Calculated properties

## amorphous indium zinc oxide with an atomic In:Zn ratio of 1:5, Zn atom (neighbours O at 1.90, 1.92 and 2.12 Å; H at 1.73 Å; nearest metal In at 2.77 Å; 1.73 Å from the defect) at an O vacancy holding one H (charge -1; as H on metal; the missing O was bonded to 1 In and 3 Zn; nearest metals Zn at 1.7 Å, Zn at 1.9 Å, In at 2.1 Å, Zn at 2.6 Å and Zn at 2.9 Å)
HSE06 ΔSCF on r2SCAN geometries results
remark: not checked against measurements; a learned potential made the glass; it may ionize in a larger cell; metals trap two of the electrons, and in HSE06 such forms are almost never as stable as charge +1; without the cell's charged background, about 0.2 eV higher per unit of positive charge
Zn 2p XPS binding energy shift vs. the mean over Zn atoms in the defect-free film: 0.03 eV

## amorphous Ga-Zn oxide (Ga:Zn = 2:1), nearest metal to an H on metal at interstitial H (charge -1)
r2SCAN ΔSCF results
remark: not checked against measurements; a learned potential made the glass; without the cell's charged background, about 0.2 eV higher per unit of positive charge; some sites include a lasting rearrangement of the glass; most sites probably have a lower form
Zn 2p binding energy minus its mean value in the defect-free film (minimum over 8 Zn sites): -0.33 eV
Zn 2p chemical shift with respect to the average Zn 2p binding energy in the defect-free film, highest of 8 sites where that atom is zinc: 0.75 eV

## amorphous Ga-Zn oxide (Ga:Zn = 1:1), Zn atom (neighbours O at 1.91, 1.95 and 2.04 Å; H at 1.60 Å; nearest metal Zn at 2.69 Å; 1.6 Å from the defect) at interstitial H (charge -1; as H on metal; nearest metals Zn at 1.6 Å, Zn at 1.7 Å, Ga at 2.8 Å, Ga at 3.3 Å and Zn at 3.4 Å)
HSE06 ΔSCF on r2SCAN geometries results
remark: not checked against measurements; a learned potential made the glass; usually not the lowest form at this charge; includes a lasting rearrangement of the glass; without the cell's charged background, about 0.2 eV higher per unit of positive charge
Zn 2p XPS binding energy shift vs. the mean over Zn atoms in the defect-free film: 0.05 eV

## amorphous gallium zinc oxide with an atomic Ga:Zn ratio of 1:5, Zn atom (neighbours O at 1.96, 1.98 and 1.99 Å; H at 1.67 Å; nearest metal Zn at 2.96 Å; 1.67 Å from the defect) at interstitial H (charge -1; as H on metal; nearest metals Zn at 1.7 Å, Zn at 1.8 Å, Zn at 2.9 Å, Zn at 3.0 Å and Ga at 3.1 Å)
LAK ΔSCF on r2SCAN geometries results
remark: not checked against measurements; a learned potential made the glass; usually not the lowest form at this charge; without the cell's charged background, about 0.2 eV higher per unit of positive charge
Zn 2p XPS binding energy shift vs. the mean over Zn atoms in the defect-free film: 0.33 eV

## amorphous Ga-Zn oxide (Ga:Zn = 1:2), Zn atom (neighbours O at 1.92, 1.99, 2.06 and 2.27 Å; nearest metal Ga at 2.84 Å; 2.79 Å from the defect) at interstitial H (charge +1; as a hydroxyl; nearest metals Zn at 2.3 Å, Zn at 2.5 Å, Ga at 2.6 Å, Zn at 2.8 Å and Ga at 2.9 Å)
LAK ΔSCF on r2SCAN geometries results
remark: not checked against measurements; a learned potential made the glass; includes a lasting rearrangement of the glass; without the cell's charged background, about 0.2 eV higher per unit of positive charge
Zn 2p XPS binding energy shift vs. the mean over Zn atoms in the defect-free film: 0.55 eV

## In-Ga-Zn oxide (amorphous, 1:1:2 metal atomic ratio), Zn atom (neighbours O at 1.98, 2.00, 2.02 and 2.02 Å; nearest metal Zn at 2.91 Å), defect-free, quenched sample 8
LAK ΔSCF on r2SCAN geometries results
remark: not checked against measurements; a learned potential made the glass
Zn 2p XPS binding energy shift vs. the mean over Zn atoms in the defect-free film: 0.38 eV

## In-Ga-Zn oxide (amorphous, 2:1:3 metal atomic ratio), Zn atom (with a share of the trapped electrons; neighbours O at 2.01, 2.05 and 2.09 Å; nearest metal In at 2.77 Å; 3.52 Å from the defect) at interstitial H (charge -1; as a hydroxyl; nearest metals Zn at 2.5 Å, In at 2.5 Å, Zn at 2.5 Å, Zn at 2.6 Å and In at 2.7 Å)
r2SCAN ΔSCF results
remark: not checked against measurements; a learned potential made the glass; it may ionize in a larger cell; metals trap two of the electrons, and in HSE06 such forms are almost never as stable as charge +1; without the cell's charged background, about 0.2 eV higher per unit of positive charge
Zn 2p XPS binding energy shift vs. the mean over Zn atoms in the defect-free film: -0.36 eV

## In-Ga-Zn oxide (amorphous, 1:3:6 metal atomic ratio), Zn atom (with a share of the trapped electrons; neighbours O at 2.02, 2.02 and 2.08 Å; nearest metal Ga at 2.46 Å; 1.74 Å from the defect) at an O vacancy (charge 0; the missing O was bonded to 1 Ga and 3 Zn; nearest metals Ga at 1.4 Å, Zn at 1.7 Å, Zn at 1.8 Å, Zn at 2.5 Å and Zn at 3.5 Å)
HSE06 ΔSCF on r2SCAN geometries results
remark: not checked against measurements; a learned potential made the glass
Zn 2p XPS binding energy shift vs. the mean over Zn atoms in the defect-free film: 0.06 eV

## amorphous indium zinc oxide with an atomic In:Zn ratio of 1:2, Zn atom (with a share of the trapped electrons; neighbours O at 1.92 and 1.99 Å; nearest metal Zn at 2.43 Å; 4.69 Å from the defect) at interstitial H (charge -1; as a hydroxyl; nearest metals Zn at 2.5 Å, Zn at 2.5 Å, In at 2.7 Å, In at 2.9 Å and Zn at 3.0 Å)
LAK ΔSCF on r2SCAN geometries results
remark: not checked against measurements; a learned potential made the glass; it may ionize in a larger cell; metals trap two of the electrons, and in HSE06 such forms are almost never as stable as charge +1; includes a lasting rearrangement of the glass; without the cell's charged background, about 0.2 eV higher per unit of positive charge
Zn 2p XPS binding energy shift vs. the mean over Zn atoms in the defect-free film: 0.35 eV